DFT results

| Formula | Case | Functional | Remark | Centroid of the Ti d resonance in the conduction band with respect to the VBM [eV] | Lower edge of the Ti d level in the conduction band relative to the VBM [eV] | Upper edge of the Ti d level in the conduction band relative to the VBM [eV] | Ti d-level occupancy (level in the CB) [%] | Weight on the Ti site of the Ti d level in the CB [%] |
|---|---|---|---|---|---|---|---|---|
| titanium-doped R3m InGaZnO₄ with a dopant concentration of 1.4×10²¹ cm⁻³ (11.1% of the gallium sites) | crystalline, Ga and Zn in distinct layers, ordered neutral dopants, lattice constants fixed at pristine r2SCAN values, SOC neglected | r2SCAN meta-GGA | not checked against measurements | 3.65 | 3.38 | 4.06 | 0.0 | 73 |
| InGaZnO₄ (space group R3m) with 6.25% Ti substitution on the Ga sublattice (7.7×10²⁰ cm⁻³) | crystalline, Ga and Zn in distinct layers, ordered neutral dopants, lattice constants fixed at pristine r2SCAN values, SOC neglected | LAK on r2SCAN geometries | not checked against measurements | 3.62 | 3.39 | 3.99 | 0.0 | 73 |